DFT results

Within r²SCAN+rVV10, the reaction Si2H6 → SiH3* + SiH3* on clean p(2×2)-reconstructed Si0.5Ge0.5(100) surface with asymmetric dimers (1.22 nm² cell) (remark: one random arrangement of the alloy) is found to have a Si–Ge bond length of the newly formed bond in the product of 2.37 Å and a length of the new Si-Si bond in the product of 2.34 Å. The reaction SiH3CH3(g) → SiH3* + CH3* (dissociative adsorption) at the two atoms of one dimer (bare Ge and bare Ge) on H-terminated Ge(001)-(2×1) except at the reaction site (2.56 nm² cell) was studied in r²SCAN+rVV10, where its length of the newly formed Si-Ge bond in the product equals 2.37 Å and its length of the newly formed C-Ge bond in the product equals 1.98 Å. Within r²SCAN+rVV10, the reaction SiH2Cl2(g) → SiH2Cl* + Cl* (dissociative adsorption; SiH2Cl goes to the Ge atom and Cl to the Sn atom) at the two atoms of one dimer (bare Ge and bare Sn) on H-terminated Ge(001)-(2×1) except at the reaction site (2.56 nm² cell) is found to have a length of the newly formed Si-Ge bond in the product of 2.37 Å and a length of the newly formed Cl-Sn bond in the product of 2.37 Å.